DFT results

- Rb$_{2}$VPAs [Immm]: GGA-PBEsol electronic DOS g(E$_{F}$) 0.415 states/eV per atom, degree of spin polarisation around E$_{F}$ 26.49 %, max. atomic spin moment m$_{s}$ 1.682 Bohr magnetons
- Ba$_{2}$AsVO$_{6}$ [Amm2]: GGA-PBE electronic DOS g(E$_{F}$) 0.267 states/eV per atom, degree of spin polarisation around E$_{F}$ 84.87 %
- HfMoN [Pmn2$_{1}$]: LDA electronic DOS g(E$_{F}$) 0.532 states/eV per atom
- TaGeSi [I4mm]: GGA-PBEsol electronic DOS g(E$_{F}$) 0.282 states/eV per atom, mean Fermi speed 7.761 10⁵ m/s
- ordered ReSe1.5Te0.5 [P3m1]: PBE+rVV10L electronic DOS g(E$_{F}$) 0.770 states/eV per atom, degree of spin polarisation around E$_{F}$ 25.72 %, max. atomic spin moment m$_{s}$ 0.476 Bohr magnetons
- WTiO$_{4}$ [Cmmm]: PBE+U electronic DOS g(E$_{F}$) 0.576 states/eV per atom
- Cu$_{2}$CdSnO$_{4}$ [P$\bar{3}$m1], P = 20 GPa: PBE+D3(BJ) electronic DOS g(E$_{F}$) 0.329 states/eV per atom, degree of spin polarisation around E$_{F}$ -40.12 %, max. atomic spin moment m$_{s}$ 0.167 Bohr magnetons
- RuCoNi [P3m1], using the RuCoRh cell parameters: GGA-PBEsol electronic DOS g(E$_{F}$) 1.483 states/eV per atom, mean Fermi speed 2.721 10⁵ m/s, degree of spin polarisation around E$_{F}$ -23.28 %, max. atomic spin moment m$_{s}$ 1.610 Bohr magnetons
- HfWS$_{3}$Se [P3m1], using the ReWS$_{3}$Se cell parameters: vdW-DF-cx electronic DOS g(E$_{F}$) 0.222 states/eV per atom
- TiNbGe$_{2}$ [Amm2]: LDA electronic DOS g(E$_{F}$) 0.469 states/eV per atom, mean Fermi speed 5.486 10⁵ m/s
- TaN [P$\bar{6}$2m]: PW91 electronic DOS g(E$_{F}$) 0.090 states/eV per atom
- WC-type VN [P$\bar{6}$m2], P = 9 GPa: GGA-PBE electronic DOS g(E$_{F}$) 0.133 states/eV per atom